Calculated properties

| Formula | Space group | System | Theory | Remark | Result |
|---|---|---|---|---|---|
| tetragonal SrTiO3 | I4/mcm | Y on Ti's site, charge -1, atom: Ti with 6 O at 1.85 to 2.01 Å, 3.9 Å from the defect | r²SCAN | - | ground-state Bader charge of Ti 2.29 e; Ti Bader charge variation ΔQ with respect to the perfect lattice 0.00 e |
| a free-standing (112) film of 7 cation layers cut from tetragonal (P42/nmc) HfO2 | - | indexed on a 3.6 × 3.6 × 5.2 Å cell, bare | r2SCAN+rVV10 | not checked against measurements; the film left that phase as it relaxed, and what it became depends on the search | layer-resolved ECoN, cation layer 7 from the higher-E_vac surface 5.2 |
| ordered Hf0.5Zr0.5O2 | Pc | N_i, polar orthorhombic phase, Hf and Zr in alternate (001) planes, charge 0, spin 1/2, about C1 symmetry, nucleus: Hf with 6 O at 2.06 to 2.24 Å and 1 N at 2.11 Å, 2.11 Å from the atom with the most spin | HSE06 | - | spin-up minus spin-down electron count in the atom's Voronoi cell 0.004 electrons; local p-channel spin population (PAW-sphere projection) 0.001 electrons |
| aqueous cleavage of the Si-N bond of Si(SiH3)(NH2)2-NHSiH3 (a cluster model of silicon-rich nitride) by F⁻ | - | 3 additional explicit water molecules, 1 M etchant, associative mechanism | LC-ωPBE-D3(BJ)/SMD//B3LYP-D4 | this method missed its lab check; in ωB97M-V/SMD it lies below a neighboring minimum, so is no barrier from that side | Gibbs free energy of the second transition state (H transfer) relative to the separated reactants at 25 °C 67.5 kJ/mol |
| gallium mononitride | - | Zn_Ga, net magnetization 1 μB (q = 0), 0 μB (q = -1) | DD-r2SCAN | - | ΔQ (0/-1) 1.76 amu^½ Å; ΔR_max between charge states 0 and -1 0.15 angstrom |
| CH3C(CH2)OH(a) → CH3C(CH)OH(a) + H(a) on NiSi(111)-Ni/Si | - | - | harmonic transition-state theory on r2SCAN+rVV10//rev-vdW-DF2 | the same calculation in rev-vdW-DF2 missed its lab check on barriers | log10 of the forward rate constant in s⁻¹ at 200 °C -1.2; log10 of the forward rate constant in s⁻¹ at 300 °C 1.6; log10 of the forward rate constant in s⁻¹ at 400 °C 3.6; 300 °C reverse rate constant per site at unit coverages, log10(k/s⁻¹) 0.0; log10 of the reactive sticking coefficient at 300 °C -0.1 |
| polar orthorhombic (Pca21) Hf0.5Zr0.5O2 with Ca on 3.12% of the cation sites and compensating vacancies on 1.56% of the O sites | - | (001)-oriented film at 0% epitaxial strain, biaxial, one Zr16Hf15CaO63 special quasirandom structure, uniform switching through the Pbcm phase, oxygen ions passing through the cation planes | LDA | the same calculation in r2SCAN+rVV10 missed its lab check; real films switch at far lower fields | intrinsic coercive field for forward switching, from the steepest slope of the energy path 17.7 MV/cm; ideal coercive field from the steepest point of the switching energy profile, backward 17.9 MV/cm |
| gaseous AlCl(OH)⁻ | - | singlet, anion of: chloro(hydroxo)aluminium | ωB97X-D3(BJ) | - | stockholder (Hirshfeld) charge on Al -0.15 e; stockholder (Hirshfeld) charge on Cl -0.47 e; total Hirshfeld charge on the hydroxido ligand -0.38 e |
| gaseous RuS⁺ | - | sextet, cation of: ruthenium monosulfide | ωB97M-V//ωB97X-D3(BJ) | a ground state's spin is unsure | quartet-state electronic energy with respect to the sextet state 0.08 eV |
| c-boron nitride | - | Va_B, charge -2, spin 1/2, about C3v symmetry, nucleus: N with 3 B at 1.47 to 1.48 Å, 2.77 Å from the atom with the most spin, mean of 3 alike | HSE06 | - | smallest-magnitude principal value of the ¹⁴N hyperfine tensor 2.86 MHz; ¹⁴N HFC principal value Aii (second largest in magnitude) 2.87 MHz; largest-magnitude principal component of the nitrogen-14 hyperfine interaction 11.5 MHz; core-polarization contribution to the ¹⁴N isotropic hyperfine coupling constant -2.61 MHz |
| 3C-SiC:Al (F-43m, [Al] = 1.5×10²¹ cm⁻³, 3.12% of C sites) | - | periodic neutral impurities, r2SCAN lattice of the undoped host, spin-orbit coupling neglected | LAK on r2SCAN geometries | not checked against measurements; the valence band edge is ill-defined | computed mean energy of the lowest majority-spin impurity band in the gap (above the valence band edge) 0.76 eV; computed bottom of the lowest majority-spin impurity band in the gap (above the valence band edge) 0.60 eV; computed top of the lowest majority-spin impurity band in the gap (above the valence band edge) 1.23 eV; occupied fraction of the lowest majority-spin defect band in the energy gap 100 %; share on Al of the lowest majority-spin impurity band in the gap 21 %; share on Al's neighbors of the lowest majority-spin impurity band in the gap 32 % |
| interstitially incorporated Mo in amorphous GeSe2 | - | charge state 0, averaged over the lowest-energy site in each cell | r2SCAN+rVV10 on r2SCAN geometries | not checked against measurements; a learned potential made the glass; the guest binds to a flaw of the glass in some cells; the glass settled further in some cells | E_sol (ref. bulk Mo) -0.15 eV; E_sol (ref. free Mo atom) -6.14 eV |
| gas-phase reaction RhCl3 + H2 → RhHCl2 + HCl | - | - | r2SCAN-D4//PBE0-D3(BJ) | not checked against measurements; a ground state's spin is unsure | reaction enthalpy change, ΔH_rxn (298 K) -22.3 kJ/mol |
| gas-phase reaction Si2Cl6 → 2 SiCl3 | - | - | ωB97M(2)//PBE0-D3(BJ) | not checked against measurements | molar enthalpy of reaction at 298 K 325.5 kJ/mol |
| filled skutterudite LaOs4P12 | Im-3 | cell and coordinates from the r²SCAN meta-GGA | PBEsol | - | resistivity–mean free path product, constant-λ approximation 43.4 ×10⁻¹⁶ Ω m² |
| gaseous CuC9H20N3, the monomer of Cu2(iPr-guan)2 | - | from the crystal with space group C2221, 2 formula units per primitive cell | rev-vdW-DF2 | - | dipole moment magnitude 1.52 D |
| amorphous 4:2:3 indium-gallium-zinc oxide | - | O atom (neighbours Zn at 2.00 Å (which has 4 O), In at 2.09 Å (5 O), In at 2.20 Å (5 O), In at 2.45 Å (6 O); 2.23 Å from the defect) at an O vacancy (charge +2; the missing O was bonded to 2 In, 1 Ga and 1 Zn; nearest metals Zn at 2.0 Å, In at 2.3 Å, In at 2.4 Å, Ga at 2.5 Å and Ga at 2.7 Å), 1 eV smearing, energy calibration from the experimental ZnO peak position | r2SCAN with a full core hole | not checked against measurements; a learned potential made the glass | O K-edge XAS peak cross-section (1st of 3 peaks) 1.06 Mb; absolute height of the 2nd of 3 peaks in the oxygen K-edge absorption spectrum 0.78 Mb; O K-edge XANES intensity at the top of peak 3 of 3 (as a cross section) 0.37 Mb |
| reaction MoOCl4* + Si* → MoOCl3* + SiCl* on Mo/Si-terminated tetragonal MoSi2(110) | - | - | harmonic transition-state theory on optB88-vdW//rev-vdW-DF2 | the same calculation in rev-vdW-DF2 missed its lab check on barriers; the barrier may be too low, as DFT didn't follow the whole path | log₁₀(k1/s⁻¹), forward step, per site with θ = 1 for each adsorbed reactant, T = 200 °C 3.3; log₁₀(k1/s⁻¹), forward step, per site with θ = 1 for each adsorbed reactant, T = 300 °C 4.9; log₁₀(k1/s⁻¹), forward step, per site with θ = 1 for each adsorbed reactant, T = 400 °C 6.0; 300 °C reverse rate constant per site at unit coverages, log10(k/s⁻¹) 1.7 |
| zinc blende AlN co-doped with 12.5% Mg and 12.5% Hf on the cation sites | - | fully relaxed Al36Mg6Hf6N48 supercell, one special quasi-random structure | HSE06 on r2SCAN+rVV10 geometries | not checked against measurements | VBO vs. wurtzite phase, anion-site alignment -0.34 eV; conduction band minimum relative to that of the wurtzite phase, anion-aligned -0.34 eV |
| isolated system of one neutral beryllium atom and one neutral rubidium atom | - | spin treatment: unrestricted, state: lowest found | scalar-relativistic MP2 | unlike r2SCAN's | net number of unpaired electrons at 0.8 Å 1; net number of unpaired electrons at 1.1 Å 1; net number of unpaired electrons at 1.2 Å 1; net number of unpaired electrons at 1.8 Å 1 |
| hcp Ru(0001)/FeB-type HfSi(010) interface | - | stacking from bottom to top, 12:2 coincidence cell, strain ≤ 1.7%, close-packed rows rotated by 1° from one crystal to the next | PBEsol+SOC + Landauer transport | the same calculation in r2SCAN missed its lab check on sharp joins of pure metals; an idealized interface; may not be converged; sensitive to the cell, as the crystal has few channels | specific resistance 7.72 fΩ m²; ⟨R⟩ for electrons impinging from the bottom Ru lead 94.5 %; ⟨R⟩ from the top HfSi side 48.5 %; conductance per area from the Landauer formula 0.09263 ×10¹⁵ S/m² |
| dissociation of adsorbed SiH4 into adsorbed SiH3 and H on O-precovered Mo(110) (8.0 O atoms per nm²) | - | surface cell area 1.12 nm² | rev-vdW-DF2 | this method missed its lab check on clean surfaces' barriers; the layer rearranges into a higher form than its reference, and a lower one may exist; an adsorbed state may be short-lived; it may split as it lands; the top lies below the separated reactants or products | forward activation barrier from the adsorbed reactant 0.01 eV |
| tetragonal germanium oxide | - | Va_O, charge +1, spin 1/2, about C2v symmetry, nucleus: Ge with 5 O at 1.82 to 1.90 Å, with the most spin, mean of 2 alike | HSE06 | this charge is never the stable one | e²qQ/h of ⁷³Ge 18.2 MHz; asymmetry of the EFG tensor 0.53; spin-up minus spin-down electron count in the atom's Voronoi cell 0.220 electrons; PAW-sphere s spin population of the atom 0.052 electrons; local p-channel spin population (PAW-sphere projection) 0.048 electrons; integrated d spin density inside the atomic PAW sphere 0.013 electrons |
| a-InGaZnO4 (cooling rate 270 K/ps) | - | O atom (bonded to 1 In, 1 Ga and 1 Zn; 3.52 Å from the defect) at interstitial H (charge -1; as H on metal; nearest metals Zn at 1.7 Å, In at 1.8 Å, Ga at 2.5 Å, Zn at 3.3 Å and Zn at 3.3 Å) | r²SCAN | such values missed their lab check; a learned potential made the glass; usually not the lowest form at this charge | electric quadrupole coupling constant C_Q of the O-17 nucleus 3.96 MHz; asymmetry ηQ of the quadrupole coupling tensor 0.61 |